Computed values

Compound	Space group	Case	Method	Remark	Calculated E$_g$^dir [eV]	experiment
chalcopyrite CuInTe$_2$	-	-2.25% uniaxial strain along [001], other dimensions held	r²SCAN0	-	1.911	unstrained CuInTe2 (chalcopyrite, I-42d): band gap = 0.95 eV (298 K)
Be$_2$S$_3$Te$_2$Zn$_3$	R3m, No. 160	-	B3LYP	-	1.887	-
As$_4$HgMg$_4$Zn	P3m1, No. 156	-4.5% uniaxial strain along [0001], other dimensions held	WC	doubtful: the gap is so narrow that the bands may be crossed or inverted	0.372	-
CeFeC2	Cc	-	HISS	-	0.612	-
AgCuSe$_4$Y$_2$	Pm, No. 6	+1.2% biaxial strain in the (001) plane	DFT-r2SCAN	-	1.714	-
KNbO$_4$Rb$_2$	I$\bar{4}$2m, No. 121	-	AM05	-	3.594	-
Al$_2$S$_4$Zn	P$\bar{3}$m1, No. 164	-	PBEsol+D3(BJ)	-	0.937	-
ZnSnGeO5	C2/c	-	RS-DDH	-	4.587	-